Simulation summary

* ZrTiNSe [P-6m2]: r²SCAN intrinsic resistivity at 300 K 30.8 μΩ·cm
* YScIn6 [P4/mmm]: r²SCAN intrinsic resistivity at 300 K 20.3 μΩ·cm
* Co2Al2Si [P-3m1]: PBEsol intrinsic resistivity at 300 K 11.0 μΩ·cm
* NiCu5Sn2 [Amm2]: PBEsol intrinsic resistivity at 300 K 9.2 μΩ·cm
* Ti3NbSi2 [Cmmm]: PBEsol intrinsic resistivity at 300 K 49.0 μΩ·cm
* Mo5W3 [P4/mmm], lattice fixed to that of Ta5W3: r²SCAN intrinsic resistivity at 300 K 8.8 μΩ·cm
* Hf3InB [Pm-3m]: PBEsol (remark: doubtful: two programs disagree under PBEsol) intrinsic resistivity at 300 K 49.3 μΩ·cm
* MgPt2Al [P4/mmm]: r²SCAN intrinsic resistivity at 300 K 4.3 μΩ·cm
* Nb2VMo [Fm-3m]: PBEsol intrinsic resistivity at 300 K 11.1 μΩ·cm
* YW2Si2C [P4/mmm]: PBEsol intrinsic resistivity at 300 K 40.6 μΩ·cm
* AuCu4In [F-43m]: r²SCAN intrinsic resistivity at 300 K 9.9 μΩ·cm
* BaCaMg [P4/nmm]: PBEsol intrinsic resistivity at 300 K 43.2 μΩ·cm
* Ti4AuAsC2 [P-6m2]: r²SCAN intrinsic resistivity at 300 K 62.6 μΩ·cm
* Sc3RuGa3Ge2 [P-62m]: PBEsol intrinsic resistivity at 300 K 47.8 μΩ·cm
* NbTiSi [Fmmm]: PBEsol intrinsic resistivity at 300 K 30.8 μΩ·cm
* TaPtCoAl [P4mm]: PBEsol intrinsic resistivity at 300 K 15.6 μΩ·cm
* Ti2Rh [I4/mmm]: PBEsol intrinsic resistivity at 300 K 9.6 μΩ·cm
* YCu4Al2 [I4/mmm]: r²SCAN intrinsic resistivity at 300 K 14.9 μΩ·cm
* CaMgPd6 [P4/mmm]: PBEsol intrinsic resistivity at 300 K 14.6 μΩ·cm
* InAg6Al [P4/mmm]: PBEsol intrinsic resistivity at 300 K 5.8 μΩ·cm
* TaNbVW [F-43m]: r²SCAN intrinsic resistivity at 300 K 14.3 μΩ·cm
* LaCuGe2Si [I4mm]: r²SCAN intrinsic resistivity at 300 K 19.3 μΩ·cm
* niobium monoxide (NbO) [Pm-3m], uniaxial ε_[111] = +1%, ε⊥ = 0: PBEsol intrinsic resistivity at 300 K 15.3 μΩ·cm [measured: unstrained NbO (NaCl type, Pm-3m): resistivity = 13 μΩ cm (300 K)]
* ZrInSe [P4/nmm]: r²SCAN intrinsic resistivity at 300 K 26.2 μΩ·cm